NiAgIn2 [Imm2]
functional: HSE06
calculated band gap: 0.0 eV